DFT results

Compound & Symmetry & Method & Calculated band gap [eV] \\
\hline
trigonal C6Hf3NbTa2 & P-3m1 & HSE06 & 0.0 \\